Simulation summary

formula	space group	case	functional	remark	result
methyl-functionalized amorphous SiO2 (model of SiOCH) with 2.8 Si-CH3/nm² and 1.4 OH/nm²	-	pinacolborane adsorbed, 1.45 nm² cell	transition-state theory on r2SCAN+rVV10	not checked against measurements; one patch of a glass that a learned potential made; the slab may have a lower form	Arrhenius activation energy for molecular desorption (250 °C) 0.66 eV; log10(A_des / s⁻¹) for molecular desorption at 250 °C 17.3; lg(k_des/s⁻¹), molecular desorption, T = 150 °C 9.5; lg(k_des/s⁻¹), molecular desorption, T = 250 °C 11.0; lg(k_des/s⁻¹), molecular desorption, T = 350 °C 12.0; lg(k_des/s⁻¹), molecular desorption, T = 450 °C 12.7
wurtzite GaN	P63mc	interstitial Cr, with the pure elements as reservoirs	r2SCAN with HSE06 band edges	a lower state may be missing; an unsure finite-size correction; not checked against measurements	formation energy with the Fermi level at midgap 4.60 eV; lowest-formation-energy charge state at midgap 3 e
amorphous In-Ga-Zn oxide (In:Ga:Zn = 1:3:2)	-	O atom (bonded to 1 In, 1 Ga and 1 Zn at 1.81 to 2.10 Å), defect-free, quenched sample 5	r2SCAN with semicore states	such values missed their lab check; a learned potential made the glass	¹⁷O C_Q 4.39 MHz
elementary step *CHNH → *HCN + *H over Sc/Si-terminated ScSi(010) (lattice parameters ordered c < a < b)	-	-	r2SCAN+rVV10//rev-vdW-DF2	not checked against measurements	reaction energy with each species adsorbed separately 0.05 eV